LC-ωPBE predicts that Ge dangling-bond defect of the Ge_2O≡Ge type near the interface of SiO$_2$ on Ge(001) (0.6 Å into the Ge from interface 1, total charge 0, reaction: Ge• + HCl → Ge-Cl + H) (remark: one path at one site in one model; the released atom ends up bonded, not free; an end point may not be fully relaxed; may include a change elsewhere in the stack; the path dips below its start; not checked against measurements) has an E$_{IS}$ relative to neutral DB + HCl(g) of 0.46 eV. r2SCAN on r2SCAN+rVV10 geometries gives a surface Si atom (bonded to 3 C, and to O of the adsorbate; 0.1 Å below the adsorbate-free surface's top heavy atom) beside intact adsorbed EtOH on adsorbate-free 4H-SiC(11$\bar{2}$0) surface (adsorbate coverage of 0.93 per nm²) (remark: at best metastable, as a reacted form is lower) a Si Bader charge (ground state) of 2.84 e and a QTAIM charge of Si in the presence of the core hole, including the hole's charge of 2.12 e. LC-ωPBE-D3(BJ)/SMD//B3LYP-D4 with no outer waters predicts that the aqueous complexation reaction Fe(C$_2$H$_3$O$_2$)(H$_2$O)$_5$⁺ + C$_2$H$_3$O$_2$⁻ = Fe(C$_2$H$_3$O$_2$)$_2$(H$_2$O)$_4$⁰ + H$_2$O (ligand, in any protonation state: acetate) (remark: the same calculation in ωB97M-V/SMD missed its lab check; the method's mean absolute error on like measurements is 10.4 log units) has a common logarithm of the equilibrium binding constant at 25 °C of 5.3. r²SCAN gives an In atom (bonded to 5 O; to 6 O without the defect; 2.78 Å from the defect) at interstitial H (charge -1; as H on metal; nearest metals In at 1.9 Å, In at 2.0 Å, In at 2.8 Å, In at 3.0 Å and In at 3.3 Å) in In$_2$O$_3$ (amorphous) (remark: not checked against measurements; a learned potential made the glass; usually not the lowest form at this charge; without the cell's charged background, about 0.2 eV higher per unit of positive charge; with the core hole its sign may differ) an initial-state ΔBE(In 1s) vs. the In mean in the defect-free film of 0.06 eV and an initial-state In 1s core-level binding energy shift relative to the same atom in the defect-free structure of 0.13 eV. r²SCAN predicts that interstitial oxygen near the interface between amorphous HfO$_2$ and the underlying amorphous InGaZnO$_4$ (0.7 Å into amorphous InGaZnO$_4$ from interface 2, bonded to 1 Hf + 1 In + 1 O at charge +1 and to 2 Hf + 1 In at charge -2) (remark: one site in one model; shallow levels aren't counted) has a preferred charge state for a Fermi level at the valence band top of amorphous InGaZnO$_4$ of 1 e and a stable charge state at the CBM of amorphous InGaZnO$_4$ of 0.00 e. RPBE predicts that F in an interstitial position in hexagonal Co (P6$_3$/mmc) (FM, alternative low-energy site, F with 4 Co neighbors, 1.49 Å from the closest perfect-lattice Co position) has a minimum F-Co distance of 1.91 Å. r²SCAN predicts that an O atom (bonded to 2 In and 1 Ga; 2.81 Å from the defect) at interstitial H (charge -1; as a hydroxyl; nearest metals Ga at 2.5 Å, In at 2.7 Å, In at 2.9 Å, In at 2.9 Å and In at 3.0 Å) in a-InGaZnO (In:Ga:Zn = 3:2:1) (remark: not checked against measurements; a learned potential made the glass; it may ionize in a larger cell; metals trap two of the electrons, and in HSE06 such forms are almost never as stable as charge +1; includes a lasting rearrangement of the glass; without the cell's charged background, about 0.2 eV higher per unit of positive charge; with the core hole its sign may differ) has an initial-state ΔBE(O 1s) vs. the O mean in the defect-free film of 0.13 eV and an initial-state O 1s core-level binding energy shift relative to the same atom in the defect-free structure of 0.08 eV. binary-encounter-Bethe (BEB) theory on G0W0 levels//ωB97X-D3(BJ) predicts that gaseous TaCl4(StBu) (name: (tert-butanethiolato)tetrachlorotantalum) (remark: not checked against measurements) has a peak electron-impact total ionization cross section (TICS) of 33.7 Å² and an electron energy at the ionization cross section maximum of 68 eV. rev-vdW-DF2 predicts that the fragmentation of surface-bound CH$_3$NC(CH$_3$)NCH$_2$ into CH$_3$NC(CH$_3$)N and CH$_2$ adsorbates on NiSi(010) (Ni and Si in the terminating layer, unit cell edges b < a < c) has a length of the breaking C-N bond in the transition state of 2.40 Å, a magnitude of the imaginary vibrational wavenumber at the saddle point, slab kept rigid of 204 1/cm, a Bader charge on the adsorbate in the transition state (net) of -2.05 e and a ZPVE correction to the forward barrier height of -0.13 eV. HSE06 (relaxed in HSE06) + transition-state theory with r2SCAN prefactors predicts that H_i defect in amorphous In-Si oxide, cation ratio In:Si = 5:1 (independent structural model 1 with 155 atoms) (remark: a learned potential made the glass; the activation energy is too high, to judge by measurements on In-Ga-Zn oxides) has a diffusion activation energy of the defect (charge state +1, 100–400 °C) of 1.12 eV and a log10 of the diffusion pre-exponential factor D$_0$ in cm²/s, charge state +1, 100 to 400 °C of -2.1. DD-PBE0 on HSE06 geometries predicts that a complex of a Be substitutional on Al and a vacant N site in wurtzite AlN (P6$_3$mc) (charge -1, spin 1/2, about Cs symmetry, nucleus: N with 4 Al at 1.87 to 1.92 Å, 3.66 Å from the atom with the most spin, mean of 2 alike) (remark: the sign means little, as η is near 1) has a ¹⁴N nuclear quadrupole coupling constant of -0.24 MHz. rev-vdW-DF2 predicts that the band of the N-C stretch of CH3 bonded to N (mixed with the N-C stretch of CH2 bonded to C and N; the higher in wavenumber of 2 such; one mode per cell) at the reacting site before the step O-H* + O-Hf(NEtMe)3* → (O)2Hf(NEtMe)2* + HNEtMe (earlier: Hf(NEtMe)4 binds at O-H and loses NEtMe as HNEtMe) on amorphous SiO$_2$ with 4.1 OH/nm² (slab model with a cell area of 1.5 nm²) (remark: such values missed their lab check in r2SCAN+rVV10; one small patch, and a learned potential made the glass) has an ω$_{harm}$ of 1104 1/cm. optB88-vdW on rev-vdW-DF2 geometries gives an ordered monolayer of the phosphonic acid C10H6F17O3P (R-PO(OH)2 → RPO3H* + ½ H2, R = 1H,1H,2H,2H-perfluorodecyl) on bare θ-TaN(0001), ending in Ta (remark: not checked against measurements; the uncoated surface has a lower, rebuilt form; a small difference, which magnifies errors; at one density or more, a head's P has sunk onto the metal, so it's no plain phosphonate; at one density or more, a packing that reacted further is lower, so the layer may not last; at one density or more, a proton has passed between the heads, so the equation gives their average form) an incremental reaction energy per added molecule (3.36 → 3.84 nm⁻², negative if exothermic) of -8.7 eV. HSE predicts that Os on Ga's site in β-Ga2O3 (C2/m) (charge +2, spin 3/2, on the Ga site with 6 O at a mean 2.00 Å, about Cs symmetry, nucleus: Ga with 4 O at 1.81 to 1.93 Å, 3.47 Å from the atom with the most spin, mean of 2 alike) (remark: the isotropic part lacks core polarization) has a Fermi contact term for ⁶⁹Ga of 7.31 MHz and an anisotropic part (A∥ − a$_{iso}$)/2 of the ⁶⁹Ga hyperfine interaction of 0.95 MHz. r²SCAN gives hexagonal Os (P6$_3$/mmc) (under [2$\bar{1}$$\bar{1}$0] uniaxial tensile stress) a dilatation at 13.8% applied strain in tension of 6.1 % and a dilatation at 15% applied strain in tension of 6.2 %. GGA-PBEsol gives Zr diffusion along the coincidence interface of Cu(001) with TiN(001) (13:9 supercell match, relative rotation 33.7°, with the strain (1.5% and 1.5%) applied to TiN) (remark: the same calculation in r2SCAN missed its lab check; an idealized interface; may depend on the cell's width) an E$_m$ of the Zr interstitial/interstitialcy along [110] of 2.46 eV and an E$_m$ of the Zr interstitial/interstitialcy along [$\bar{1}$10] of 2.46 eV. HSE gives V_N defect in the interface region of Si$_3$N$_4$ on GaN(1$\bar{1}$00) (d = 1.6 Å from interface 2 into GaN, NN: 4 Ga) (remark: one site in one model; this method missed its lab check) a thermodynamic charge-state transition energy (+1/0) from the valence band top of GaN of 2.90 eV, a depth of the (+1/0) level below the GaN conduction band minimum of 0.31 eV, an ε(+1/0) − E$_{VBM}$, a-Si$_3$N$_4$ of 1.89 eV, a separation between the amorphous Si$_3$N$_4$ conduction-band edge and the +1/0 trap level, E$_C$ − E$_t$ of 2.55 eV, a thermodynamic charge-state transition energy (0/-1) from the valence band top of GaN of 2.93 eV and a depth of the (0/-1) level below the GaN conduction band minimum of 0.28 eV. rev-vdW-DF2 gives an ordered monolayer of the carboxylic acid C13H26O2 (R-COOH → RCOO* + ½ H2, R = dodecyl) on pristine Nb(110) (surface density 3.72 molecules per nm², 2 in each cell) (remark: a carboxylate has bent over, and binds through its carbon too) a no. of gauche bonds in tails of 0 per cell, an avg. no. of bonds to substrate of 8 per molecule, a mean bond length between adsorbate O and surface Nb of 2.22 Å and a mean bond length between adsorbate C and surface Nb of 2.50 Å. r2SCAN on r2SCAN+rVV10 geometries predicts that a surface O atom (bonded to 2 Sn, and to In of the adsorbate; 0.7 Å below the adsorbate-free surface's top heavy atom) beside the adsorbed product of the step O-InMe2* + H2O → O-InMe(OH)* + CH4 (earlier: InMe3 binds at O-H and loses Me as CH4) on hydroxylated rutile SnO$_2$(110) with surface densities of 4.7 terminal and 4.7 bridging OH per nm² (adsorbate coverage of 0.78 per nm²) (remark: the product may have lower forms) has an O Bader charge (ground state) of -1.28 e and a QTAIM charge of O in the presence of the core hole, including the hole's charge of -0.79 e. DD-PBE0 on HSE06 geometries gives a complex of a Mg substitutional on Ga and F in an interstitial position in wurtzite GaN (charge -1, spin 1/2, about Cs symmetry, nucleus: Ga with 4 N at 1.95 to 1.96 Å, 2.7 Å from the atom with the most spin) an e²qQ/h for ⁶⁹Ga of 4.90 MHz and a spin-up minus spin-down electron count in the atom's Voronoi cell of -0.001 electrons. GGA-PBEsol gives Zn diffusion along the [1$\bar{1}$00] symmetric tilt boundary with a (11$\bar{2}$4) boundary plane in hcp Ru (remark: the same calculation in r2SCAN missed its lab check) an activation energy for migration of the Zn–vacancy pair on Ru sites along [1$\bar{1}$00] of 1.76 eV, an activation energy for migration of the Zn–vacancy pair on Ru sites along [22$\bar{4}$$\bar{3}$] of 1.81 eV, an E$_m$ of the Zn interstitial/interstitialcy along [1$\bar{1}$00] of 2.26 eV and an E$_m$ of the Zn interstitial/interstitialcy along [22$\bar{4}$$\bar{3}$] of 1.92 eV. HSE predicts that interstitial oxygen near the interface between amorphous HfO$_2$ and the underlying amorphous SiO$_2$ (site 1.0 Å deep on the a-HfO$_2$ side of interface 2, coordination 2 Hf + 1 O for q = +2, 2 Hf + 1 Si for q = -2) (remark: one site in one model; the defect moves or rebonds away from this site; this method missed its lab check) has an A$_{iso}$(17O) of the atom with the highest spin population, q = -1 of -66.6 MHz. r²SCAN gives an O atom (bonded to 3 Ga; 2.50 Å from the defect) at interstitial H (charge -1; as H on metal; nearest metals Ga at 1.6 Å, Ga at 2.3 Å, Ga at 2.6 Å, Ga at 3.0 Å and Ga at 3.2 Å) in amorphous Ga-Zn-O with Ga:Zn = 5:1 (remark: such values missed their lab check; a learned potential made the glass; usually not the lowest form at this charge) an oxygen-17 quadrupolar coupling C_Q of 6.05 MHz and an EFG asymmetry parameter η of 0.45. LAK on r2SCAN geometries gives a Zn atom (bonded to 5 O; 3.57 Å from the defect) at an O vacancy holding one H (charge +1; as H on metal; the missing O was bonded to 3 In and 1 Zn; nearest metals Zn at 2.0 Å, In at 2.3 Å, In at 2.4 Å, In at 2.8 Å and In at 2.8 Å) in a-InGaZnO (In:Ga:Zn = 5:1:6) (remark: such values missed their lab check; a learned potential made the glass; the sign means little, as η is near 1) a ⁶⁷Zn quadrupole coupling constant (C_Q) of -18.4 MHz. transition-state theory on r2SCAN+rVV10 gives the reaction Si-O + HBr → Si-Br + H-O of one molecule with one Si-O bond in amorphous Si4O5N2 (at one 1.62 Å bond picked for a low transition state, with the attacked Si bonded to 2 O and 2 N, and the leaving O to 2 Si at an angle of 132° to the bond) (remark: not checked against measurements; a learned potential made the glass; may be several orders of magnitude too high; the attacked bond doesn't fully break; no tunnelling or back reaction) a log10 of the first-order rate constant in s⁻¹ at 25 °C for a molecule adjacent to the bond of -4.2 and a log₁₀ of the pseudo-first-order rate constant per bond in s⁻¹, in equilibrium with gas at 1 bar and 25 °C of -5.3. harmonic transition-state theory on optB88-vdW//rev-vdW-DF2 gives the reaction CoCp(CO)2* → CoCp(CO)* + CO* on Co/Si-terminated CoSi2(110) (remark: the same calculation in rev-vdW-DF2 missed its lab check on barriers; it probably has a faster way to split) a log10(k$_f$/s⁻¹) at 200 °C of 9.6, a log10(k$_f$/s⁻¹) at 300 °C of 10.2, a log10(k$_f$/s⁻¹) at 400 °C of 10.6, a log10 of the reverse rate constant in s⁻¹ at 300 °C, per site at unit coverages of -0.5 and a log10 of the reaction probability per incident gas molecule at 300 °C of 0.0. rev-vdW-DF2//r2SCAN+rVV10 gives the ligand transfer F* + Zn(acac)2 → acac* + ZnF(acac), which hands acac to a top Li atom (originally bonded to 5 F) on LiF(100) slab (in-plane supercell area: 1.18 nm2) (remark: not checked against measurements; crowded by its periodic images) an adsorption energy of the unreacted molecule (negative = exothermic) of -0.86 eV. HSE predicts that Al on Sc's site next to F on O's site in cubic Sc2O3 (Ia-3) (in its lowest form at each charge) (remark: the supercell may bias an open shell's anisotropy; not checked against measurements) has a ΔE$_f$ (q = 0) at a hydrostatic volume change ΔV/V$_0$ = -1.5% of -96 meV, a ΔE$_f$ (q = 0) at a hydrostatic volume change ΔV/V$_0$ = +1.5% of 87 meV, a strain-induced change in formation energy of the defect in charge state 0, most favourable orientation, (001) biaxial strain of -2% of -158 meV, a change in defect formation energy at -1% strain under uniaxial stress along [110] for charge state 0, most favorable orientation of -52 meV and a change in defect formation energy at +1% strain under uniaxial stress along [110] for charge state 0, most favorable orientation of 6 meV. r2SCAN+rVV10 predicts that wurtzite AlN co-doped with Ga (16.7% of cation sites) and La (16.7% of cation sites) (stress-free, one Al$_{32}$Ga$_8$La$_8$N$_{48}$ SQS, homogeneous ferroelectric reversal along the path through the layered-hexagonal nonpolar reference) (remark: this method missed its lab check; real films switch at far lower fields) has an E$_c$,int from the path's maximum slope, forward direction of 41.6 MV/cm and an E$_c$,int from the path's maximum slope, backward direction of 38.3 MV/cm. binary-encounter-Bethe (BEB) theory on G0W0 levels//ωB97X-D3(BJ) predicts that gaseous CaF2 (name: calcium difluoride) (remark: not checked against measurements) has an electron-impact total ionization cross section (TICS) at 15 eV of 0.561 Å², an electron-impact total ionization cross section (TICS) at 20 eV of 1.75 Å², an electron-impact total ionization cross section (TICS) at 30 eV of 3.35 Å², an electron-impact total ionization cross section (TICS) at 50 eV of 4.87 Å², an electron-impact total ionization cross section (TICS) at 70 eV of 5.41 Å² and an electron-impact total ionization cross section (TICS) at 100 eV of 5.54 Å². optB86b-vdW predicts that a bilayer of GaSe-type Ga2SeTe (Se-Ga-Ga-Te from the bottom) on SnSe2 sliding from AbC AbbA to AbC BccB stacking (bottom-up stacking notation, uppercase anions, strained into a commensurate 1×1 cell) (remark: not checked against measurements; rough, as the gap is nearly or fully closed) has a change in the electrostatic potential step (top vacuum minus bottom vacuum) of 38.0 mV and a switchable 2D polarisation (half the magnitude of the change in vertical dipole per unit area) of 0.168 pC/m. harmonic transition-state theory on rev-vdW-DF2 gives the reaction Al(C2H5)2* + Ti(CH3)Cl3* → Al(C2H5)2Cl* + Ti(CH3)Cl2* on Al-terminated Al3Ti(110) (remark: this method missed its lab check on barriers; further bonds break past the saddle) a log10 of the forward rate constant in s⁻¹ at 200 °C, per site at unit coverages of 6.8, a log10 of the forward rate constant in s⁻¹ at 300 °C, per site at unit coverages of 7.8, a log10 of the forward rate constant in s⁻¹ at 400 °C, per site at unit coverages of 8.5 and a log10 of the reverse rate constant in s⁻¹ at 300 °C, per site at unit coverages of 10.6.